First-principles data

With PBEsol, we obtain for the (11-20) surface of InSbSe2 in R-3m (14.6 Å film) a surface energy of 0.39 J/m2.
Calculations on a (100) slab of Rb2PdSe2 in #71 (5.7 Å slab) with PBEsol yield a surface energy of 0.66 J/m2.
With MS-B86bl, we obtain for the (110) surface of Ni2CuSb in Fm-3m (6.3 Å film) (remark: doubtful: it includes the strain energy of another functional's geometry) a surface energy of 1.15 J/m2.
With HSE06, we obtain for a (001) slab of Sc2InN3 in #63 (9.1 Å slab) a surface energy of 1.11 J/m2.
Calculations on a (11-20) slab of YNi2Ga in #194 (10.2 Å slab) with MACE-MPA-0 (machine-learned potential) yield a surface energy of 1.39 J/m2.
With r²SCAN+rVV10, we obtain for a (10-10) slab of Ti2CoGa3 in #194 (4.3 Å slab) a surface energy of 1.82 J/m2.
With MACE-MPA-0 (machine-learned potential), we obtain for a (311) slab of Pt (4.7 Å slab) a surface energy of 1.87 J/m2. Measurements on Pt (Fm-3m) find a mean surface energy of 2.28 J/m² (at the melting point).
Calculations on a (010) slab of RbHg2InTe4 in #23 (4.4 Å slab) with rev-vdW-DF2 (remark: doubtful: it includes the strain energy of another functional's geometry) yield a surface energy of 0.18 J/m2.
With LDA, we obtain for a (311) slab of fluorite-type PtIn2 (7.7 Å slab) (remark: doubtful: it includes the strain energy of another functional's geometry) a surface energy of 1.41 J/m2.
Calculations on a (001) slab of Ta5Nb6Pd in #71 (20.6 Å slab) with MACE-MPA-0 (machine-learned potential) yield a surface energy of 2.35 J/m2.
Calculations on a (11-20) slab of LaIrAs2 in #166 (8.1 Å slab) with PET-OMat-S (machine-learned potential) yield a surface energy of 0.95 J/m2.
Calculations on the (001) surface of GaAl4N5 in Immm (7.2 Å film) with PBEsol yield a surface energy of 3.38 J/m2.
With PBEsol, we obtain for a (100) slab of Ti2TaW2Mo4 in #12 (19.1 Å slab) a surface energy of 3.33 J/m2.
With r²SCAN, we obtain for a (100) slab of Hf2RuGe2 in #127 (6.4 Å slab) a surface energy of 2.05 J/m2.
Calculations on a (100) slab of Ti7Rh in #71 (7.7 Å slab) with vdW-DF2 (remark: doubtful: it includes the strain energy of another functional's geometry) yield a surface energy of 1.80 J/m2.
With HISS, we obtain for a (001) slab of CaAs2 in #62 (10.4 Å slab) (remark: doubtful: it includes the strain energy of another functional's geometry) a surface energy of 0.73 J/m2.